Calculated properties

SrMgSi2P4 (I-4) was studied in r²SCAN, where its highest polar LO phonon frequency equals 534 cm⁻¹. Within r²SCAN, Al2CO (Pna21) is found to have a highest polar LO phonon frequency of 960 cm⁻¹. AgMnV2O7 (silver manganese vanadium oxide) (C2) was studied in r2SCAN+U and HSE06, where its highest polar LO phonon frequency equals 973 cm⁻¹. IrTaO4 (I41md) was studied in r²SCAN, where its highest polar LO phonon frequency equals 837 cm⁻¹. Within r²SCAN, SrZrSi2O7 (P21/c) is found to have a highest polar LO phonon frequency of 1118 cm⁻¹. BiCrO4 (Cmcm) was studied in r2SCAN+U and HSE06 (remark: has imaginary modes), where its highest polar LO phonon frequency equals 987 cm⁻¹. Within r2SCAN and r2SCAN+rVV10, beta-AgI (P63mc) is found to have a highest polar LO phonon frequency of 121 cm⁻¹. In experiments on AgI (P63mc), the zone-centre LO phonon is 124 cm⁻¹ (β, wurtzite, single crystal, E1). Li2NiO3 (C2/m) was studied in r2SCAN+U, where its highest polar LO phonon frequency equals 697 cm⁻¹. Within r2SCAN+U and HSE06, CaMnP2O7 (P-1) is found to have a highest polar LO phonon frequency of 1234 cm⁻¹. Within r²SCAN, orthorhombic Zr2WO4(PO4)2 is found to have a highest polar LO phonon frequency of 1217 cm⁻¹. Within r2SCAN+rVV10 and PBEsol+U, MgMnTe2 (magnesium manganese telluride) (P-4m2) is found to have a highest polar LO phonon frequency of 292 cm⁻¹. gillespite-type SrCrSi4O10 was studied in r2SCAN+U and HSE06, where its highest polar LO phonon frequency equals 1286 cm⁻¹.